WC-type molybdenum monocarbide, biaxial ε∥ = +3%, (10-10) plane
functional: PET-OMAD-S (machine-learned potential)
energy relative to the unstrained cell: 38.00 meV/atom
mean in-plane stress, positive in tension: 18.81 GPa

ordered Cs₀.₄Li₀.₆I in C2/m
functional: r²SCAN
volume: 39 Å³/atom

α-PbBiVO₅
functional: mBEEF
calculated smallest direct gap: 3.100 eV

ScCdNi₄ in F-43m, uniaxial strain ∥ [001]: -1%
functional: r²SCAN
lowest optical phonon at the zone centre (negative if imaginary): 136.0 cm⁻¹